Calculated properties

According to revPBE, MgMn5S3Se3 in P3m1 (remark: doubtful: it includes the strain energy of another functional's geometry) has a formation energy of -0.70 eV/atom.
According to GGA-PBE, MnFe2Si in R-3m ((11-20) in-plane biaxial strain of +1.5%, no out-of-plane cell relaxation) (remark: doubtful) has a density of states within about 0.4 eV of the Fermi level of 0.755 states/eV per atom, a largest spin moment on one atom of 2.605 μB, an energy relative to the unstrained cell of 7.871 meV/atom and a mean in-plane stress, positive in tension of 7.543 GPa.